DFT results

crystal & symmetry & system & method & remark & result \\
\hline
bare TiN(100) versus amorphous HfO2 with 6.7 OH per nm² & - & initial uptake of tetrakis(dimethylamido)hafnium after the inhibitor acetylacetone (enol) (100 Pa; a layer with a one-molecule gap in each cell wherever it stays), precursor at 10 Pa & transition-state theory on r2SCAN+rVV10 (no better than guessing on published processes) & this method missed its lab check on sticking probabilities; first steps on ideal surfaces, not a film's selectivity; one patch of a glass that a learned potential made; the limits are for a further step that takes 1 s or no time; this approach missed its lab check on selectivity; uptake on HfO2 is rough; uptake on TiN(100) may be too low & lower-bound estimate of the decadic logarithm of the uptake-rate ratio of TiN(100) to HfO2 at 150 °C -11.5; lower-bound estimate of the decadic logarithm of the uptake-rate ratio of TiN(100) to HfO2 at 250 °C -11.6; lower-bound estimate of the decadic logarithm of the uptake-rate ratio of TiN(100) to HfO2 at 350 °C -12.0; log10 of the TiN(100)/HfO2 uptake rate ratio, upper limit, at 150 °C -0.8; log10 of the TiN(100)/HfO2 uptake rate ratio, upper limit, at 250 °C 0.0; log10 of the TiN(100)/HfO2 uptake rate ratio, upper limit, at 350 °C -0.2 \\
Σ5 (001) twist grain boundary in bcc W & - & - & LAK + Landauer transport & the same calculation in r2SCAN missed its lab check & RA 2.30 fΩ m²; average electron reflection coefficient 64.2 %; specific Landauer conductance (per unit area) 0.2796 ×10¹⁵ S/m² \\
decomposition of MoOCl2* into MoCl2* and O* over the Mo/Si-terminated (110) facet of MoSi2 in its tetragonal phase & - & - & rev-vdW-DF2 & this method puts whole depositions too far uphill & ΔE_rxn (species adsorbed separately) 0.22 eV \\
single Ir adatom on Ir(110)-(1×2), with missing rows & - & - & PBEsol & the same calculation in r2SCAN+rVV10 missed its lab check on metal adatoms & adsorption energy relative to the free atom (negative = bound) -7.578 eV \\
bare Si(001)-2×1 & - & band of the Si-H stretch of SiH bonded to two Cl and Ge (one mode per cell) at the reacting site after the step SiH2Cl2(g) → SiHCl2* + H* (at the two atoms of one dimer (bare Si and bare Ge)), 2.4 nm² cell & PBEsol & not checked against measurements; the product may have lower forms & surface-normal component of the infrared intensity per cell 0.7 km/mol \\
amorphous multicomponent oxide with In, Ga and Zn cations in a mole ratio of 1:1:2 & - & O atom (bonded to 2 In and 1 Zn; 2.77 Å from the defect) at interstitial H (charge +1; as a hydroxyl; nearest metals In at 2.5 Å, Zn at 2.5 Å, In at 2.7 Å, In at 2.7 Å and Zn at 2.7 Å) & r²SCAN & such values missed their lab check; a learned potential made the glass & NQCC C_Q for ¹⁷O 6.04 MHz; asymmetry η_Q of the quadrupole coupling tensor 0.44 \\
aqueous H2O2 + Si(OH)3(OGe(OH)3) reaction that gives Ge(OH)3(OOH) + Si(OH)4 & - & undissociated molecules at 1 mol/L in pure water, no explicit solvent & LC-ωPBE-D3(BJ)/SMD//B3LYP-D4 & checked against only a few measurements & free-energy change ΔG from reactants to products at 25 °C 20.2 kJ/mol \\
hydroxylated m-ZrO2(-111) surface (4.5 bridging OH/nm²) & - & reaction O-[C6H11]* + Ru(EtCp)2 → O-Ru(EtCp)* + [C6H11]EtCp (Ru(EtCp)2 = bis(ethylcyclopentadienyl)ruthenium) at a full inhibitor layer of 3-hexyne (bound by hexyne + H* → C6H11*; 3.0 per nm²), less one molecule per cell,, 1.33 nm² cell, gas at 10 Pa & transition-state theory on rev-vdW-DF2//r2SCAN+rVV10 & not checked against measurements; from a constrained structure, not a true saddle; other bonds change too; the reference layer relaxed to a lower form; the separated products may be too high; with estimated vibrations & log10(r_net / s⁻¹) per site at 150 °C, competing reactions neglected -33.7; log10(r_net / s⁻¹) per site at 250 °C, competing reactions neglected -27.6; log10(r_net / s⁻¹) per site at 350 °C, competing reactions neglected -23.5 \\
cleavage of the silicon–chlorine bond by aqueous F⁻ on a halogen-etched silicon surface modeled as a Si(SiH3)3–Cl cluster & - & 6 further explicit waters, etchant at 1 mol/L, associative path & r2SCAN-D4/SMD//B3LYP-D4 & this method missed its lab check; no saddle was found, so a constrained structure stands in for it & ΔG‡(TS1) vs. separated reactants (Si–F formation, 25 °C) 25.1 kJ/mol; ΔG(isolated reactants → transition state 2) for cleavage of the Si–Cl bond at 25 °C 34.5 kJ/mol \\
Ta & Im-3m, No. 229 & Mo solute–vacancy exchange jump into a neighboring Ta site, 2.86 Å jump with fractional vector 0.5, 0.5, 0.5 & PBEsol & not checked against measurements & activation barrier for the jump 0.91 eV \\
Ag/Ag(100), single adatom at a close-packed step & - & - & transition-state theory on r2SCAN+rVV10 & this method missed its lab check on barriers & per-path rate constant for interlayer hopping down the step at 25 °C 2.0 s⁻¹; per-path rate constant for interlayer hopping down the step at 100 °C 540 s⁻¹; per-path rate constant for interlayer hopping down the step at 250 °C 320000 s⁻¹; per-path rate constant for interlayer hopping down the step at 400 °C 1.1e+07 s⁻¹ \\
a-InGaO (In:Ga = 1:5) & - & In atom (bonded to 6 O; 3.26 Å from the defect) at interstitial H (charge -1; as H on metal; nearest metals Ga at 1.7 Å, Ga at 1.8 Å, Ga at 2.3 Å, Ga at 2.8 Å and In at 3.3 Å) & r²SCAN & not checked against measurements; a learned potential made the glass; usually not the lowest form at this charge; without the cell's charged background, about 0.2 eV higher per unit of positive charge; with the core hole its sign may differ & initial-state In 1s core-level binding energy shift relative to the In average in the defect-free film 0.13 eV; initial-state chemical shift of the In 1s XPS binding energy from the same atom's defect-free value 0.18 eV \\
7-atomic-layer N-terminated rock-salt TaN(111) interlayer between two C11b-type WSi2(110) slabs & - & listed from the bottom up, matched at 3:7:3 surface cells, strained by up to 3.4%, each crystal's close-packed rows turned from the last one's by 19° then 19° & r²SCAN & an idealized interface; a layer is distorted or partly rebuilt; a lower structure may exist & net QTAIM charge per unit area of the lower WSi2 10.4 e/nm²; net sheet charge density of the TaN (Bader partitioning) -17.6 e/nm²; net Bader charge per unit area on the top WSi2 7.2 e/nm² \\
a-SiO2 (4.1 OH/nm²) & - & band of the bend of OH bonded to Si (mixed with the rock of CH3 bonded to N; the highest in wavenumber of 3 such; one mode per cell) at the reacting site before the step O-H* + O-SiMe2(NMe2)* → (O)2SiMe2* + HNMe2 (earlier: SiMe2(NMe2)2 binds at O-H and loses NMe2 as HNMe2), 1.5 nm² cell & rev-vdW-DF2 & such values missed their lab check in r2SCAN+rVV10; one small patch, and a learned potential made the glass & harmonic vibrational frequency 1119 cm⁻¹ \\
S at the Σ = 9 (114)[1-10] symmetric tilt grain boundary in bcc Mo & - & interstitial, 1.19 solute atoms per nm² & PBEsol + Landauer transport & the same calculation in r2SCAN missed its lab check on pure metals' clean boundaries; may not be converged & additional specific resistance due to the solute 0.118 fΩ m²; RA 0.957 fΩ m²; average electron reflection coefficient 54.8 %; specific Landauer conductance (per unit area) 0.5733 ×10¹⁵ S/m² \\
8-formula-unit SrTiO3 perovskite supercell with 4 Ca substituted for Sr & - & one quasi-random cell, (001) film clamped to the lattice of SrMoO3, space group Pm, pseudocubic axes a ≤ b & LDA & the same calculation in r2SCAN+rVV10 missed its lab check; the perovskite cell's tilts and polarity may come from its cation order; for one orientation of the dopants; the cell is polar, so this may be a frozen ferroelectric's response; r2SCAN+rVV10 missed a lab check of how strain shifts anatase's soft mode; omits the quantum motion that keeps real SrTiO3 non-polar & wavenumber of the soft transverse optical phonon polarised along a 171 cm⁻¹; soft-mode wavenumber along b 69 cm⁻¹; c-axis soft-mode frequency 104 cm⁻¹; Δε_soft/ε_ion along a 0.10; b-axis soft-mode contribution normalized to the b-axis ionic dielectric constant 0.45; fraction of the c-axis ionic permittivity due to the soft mode 0.18 \\
Si0.5Ge0.5(100)-(2×1), with one H on each dimer atom versus amorphous SiO2 with 4.1 OH per nm² & - & initial uptake of SiHCl3 with no inhibitor, precursor at 10 Pa & transition-state theory on optB88-vdW//r2SCAN+rVV10 (no better than guessing on published processes) & r2SCAN+rVV10 missed its lab check on sticking probabilities; first steps on ideal surfaces, not a film's selectivity; one patch of a glass that a learned potential made; the limits are for a further step that takes 1 s or no time; the slab has a lower form; this approach missed its lab check on selectivity; uptake on H-terminated SiGe may be too high & lower bound on log10 S at 400 °C (S being the uptake rate on H-terminated SiGe divided by that on SiO2) -6.1; lower bound on log10 S at 500 °C (S being the uptake rate on H-terminated SiGe divided by that on SiO2) -5.0; lower bound on log10 S at 600 °C (S being the uptake rate on H-terminated SiGe divided by that on SiO2) -4.2; log10 uptake rate ratio (H-terminated SiGe over SiO2, 400 °C, upper bound) -3.5; log10 uptake rate ratio (H-terminated SiGe over SiO2, 500 °C, upper bound) -2.7; log10 uptake rate ratio (H-terminated SiGe over SiO2, 600 °C, upper bound) -2.2 \\
the aqueous cleavage of the Si-O bond of Si(NH2)3-OSiH3 (a cluster model of silicon oxynitride) by acid hydrolysis with H3O⁺ & - & 3 further explicit waters, etchant at 1 mol/L, associative path & PBE0-D3(BJ)/SMD//B3LYP-D4 & this method missed its lab check & G_rel of the reactant complex (RC) at 25 °C, with the infinitely separated reactants set to zero -25.8 kJ/mol; ΔG‡(TS1) vs. separated reactants (Si–O formation, 25 °C) 0.9 kJ/mol; Gibbs energy change from the separated reactants to the first intermediate (adduct) at 25 °C -26.9 kJ/mol; Gibbs free energy of TS2 (3 H transfers) relative to the separated reactants at 25 °C -8.9 kJ/mol; ΔG of the second intermediate vs. separated reactants (adduct, 25 °C) -82.1 kJ/mol; TS3 free energy relative to infinitely separated reactants (Si–O bond-forming step with 2 H transfers, T = 25 °C) -18.5 kJ/mol \\
the Σ3 (11-1)/(-1-15)[1-10] asymmetric tilt grain boundary in rock-salt TaC & - & - & r²SCAN & - & radius of the largest empty sphere, measured to the nearest atom center 2.16 Å \\
gaseous Mo(acac) & - & name: (acetylacetonato)molybdenum & ωB97M-V//ωB97X-D3(BJ) & a ground state's spin is unsure; spin-contaminated & Mo-centred 5s character of the orbital holding the additional electron in the structurally relaxed anion 53 %; Mo-centred 4d character of the orbital holding the additional electron in the structurally relaxed anion 16 %; O-centred 2s character of the orbital holding the additional electron in the structurally relaxed anion 4 %; excess-electron orbital weight outside the occupied free-atom shells (relaxed anion) 23 %; root-mean-square (RMS) radius of the orbital occupied by the extra electron in the geometry-optimized anion 2.3 Å \\
substitutional In at the Sc site 4.9 Å below the Al/Sc-terminated Al3Sc(111) surface & - & - & RPBE on rescaled rev-vdW-DF2 geometries & the same calculation in rev-vdW-DF2 missed its lab check on pure metals & reaction energy of In-for-Sc substitution by InH3 gas, with 3/2 H2(g) and solid Sc as by-products 1.60 eV \\
amorphous Ga-Zn oxide (Ga:Zn = 2:1) & - & O atom (bonded to 2 Ga and 1 Zn; 2.64 Å from the defect) at interstitial H (charge +1; as a hydroxyl; nearest metals Ga at 2.4 Å, Zn at 2.5 Å, Ga at 2.7 Å, Ga at 2.8 Å and Zn at 2.8 Å) & LAK on r2SCAN geometries & such values missed their lab check; a learned potential made the glass & NQCC C_Q for ¹⁷O 5.18 MHz \\
InGaZnO4 quenched into the amorphous state at 270 K ps⁻¹ & - & In atom (with a share of the trapped electrons; neighbours O at 2.08, 2.11 and 2.21 Å; nearest metal Ga at 2.74 Å; 1.24 Å from the defect) at an O vacancy (charge 0; the missing O was bonded to 1 In, 2 Ga and 1 Zn; nearest metals In at 1.2 Å, Ga at 1.7 Å, Ga at 2.3 Å, Zn at 2.6 Å and In at 3.6 Å) & LAK on r2SCAN geometries & such values missed their lab check, which had only other elements; a learned potential made the glass & ¹¹⁵In NQCC (C_Q) 316 MHz; asymmetry η_Q of the quadrupole coupling tensor 0.49 \\
polar orthorhombic (Pca21) ZrO2 with Sr on 3.12% of the cation sites and compensating vacancies on 1.56% of the O sites & - & clamped to the polar phase's (111) plane at +1% biaxial strain, in its own lowest orientation, one quasi-random Zr31SrO63 cell & r2SCAN+rVV10 & - & volume per cation 34.54 Å^3; half the trace of the in-plane stress tensor (tensile positive) 3.2 GPa \\
the gas-phase silylation Ti(N(CH3)2)4 + SiH4 → Ti(N(CH3)2)3(SiH3) + HN(CH3)2 & - & - & transition-state theory with Eckart tunneling on r2SCAN-D4//ωB97X-D3(BJ) & not checked against measurements & log10 rate constant (cm3 molecule-1 s-1, 100 °C, high-P limit) -30.3; log10 rate constant (cm3 molecule-1 s-1, 200 °C, high-P limit) -26.7; log10 rate constant (cm3 molecule-1 s-1, 300 °C, high-P limit) -24.2; log10 rate constant (cm3 molecule-1 s-1, 400 °C, high-P limit) -22.5 \\
wurtzite GaN with Zn on 16.7% of the cation sites and Ta on 8.33% of the cation sites & - & stress-free, one quasi-random Ga36Zn8Ta4N48 cell & r2SCAN+rVV10 & - & average Born dynamical charge of N transverse to the c axis -2.66 e; mean transverse (Born) effective charge Z*_T of N for displacement and polarization along c -2.82 e \\
removal of one hydrogen atom from an isolated BH2(AsH3) molecule to leave BH(AsH3) & - & - & r2SCAN-D4//ωB97X-D3(BJ) & not checked against measurements; a ground state's spin is unsure; a species has a lower, rearranged form; the neutral has a lower form & bond dissociation energy at 0 K 4.10 eV \\
amorphous multicomponent oxide with In, Ga and Zn cations in a mole ratio of 1:1:4 & - & In atom (neighbours O at 2.02, 2.12, 2.14, 2.17 and 2.26 Å; nearest metal Zn at 3.02 Å), defect-free, quenched sample 2 & r2SCAN ΔSCF & not checked against measurements; a learned potential made the glass & In 3d binding energy relative to the average for indium in the defect-free film -0.21 eV \\
H transfer to the surface, BHOC(CH3)(CHC(CH3)(O))* → BOC(CH3)(CHC(CH3)(O))* + H*, on Rh(211) & - & - & harmonic transition-state theory on optB88-vdW//rev-vdW-DF2 & the same calculation in rev-vdW-DF2 missed its lab check on barriers; a bond is so stretched that an adsorbate may be little more than its pieces & log10(k_1/s⁻¹), forward step, T = 200 °C 12.8; log10(k_1/s⁻¹), forward step, T = 300 °C 12.8; log10(k_1/s⁻¹), forward step, T = 400 °C 12.8 \\
gaseous CCl⁺ & - & singlet, cation of: chloromethylidyne radical & ωB97X-D3(BJ) & - & C–Cl distance 1.531 Å \\
AlRu & Pm-3m, No. 221 & unsupported nanowire of diameter 0.49 nm with its axis along [110], made, 6 atoms per repeat, as Al3Ru3 & r²SCAN & this method missed its lab check on elements' work functions; partly reconstructed from the ideal cut; magnetic here, unlike the bulk, perhaps spuriously & electron work function 4.17 eV \\
gas-phase dissociative ionization e⁻ + Ru(EtCp)Et(CO) → RuEt(CO) + EtCp⁺ + 2 e⁻ & - & - & r2SCAN-D4//ωB97X-D3(BJ) & not checked against measurements; a ground state's spin is unsure & thermochemical threshold at 0 K 11.72 eV \\